Calculated properties

compound  symmetry  method  result  measured
tetragonal LiSrNbS4  I-4  r2SCANh  calculated least direct gap 2.37 eV; density 3.01 g/cm³; energy above competing phases 42 meV/atom  -
MgMnCl4  P2/m  r2SCAN+rVV10  calculated least direct gap 3.46 eV  -
hexagonal CsK2Cd3P3  P-62m  HSE06  calculated least direct gap 0.97 eV  -
monoclinic TlSnF3  Cc  HSE06  calculated least direct gap 3.69 eV  -
tetragonal Ba2SrTeO6  I4/m  HSE06  calculated least direct gap 5.35 eV  -
YCu3Co4O12  Im-3  r2SCAN  calculated least direct gap 0.49 eV  -
monoclinic (H2O2)(Br2)  P21/c  HSE06  calculated least direct gap 3.62 eV  -
tetragonal Mn7SiO12  P42/nmc  HSE06  calculated least direct gap 2.10 eV; density 4.84 g/cm³  Mn7SiO12 (braunite, I41/acd): density 4.8 g/cm³